Al4S4TeSe (Cm) was studied in HSE06+D3(BJ) (remark: without LO-TO splitting), where its top optical phonon equals 508 cm⁻¹.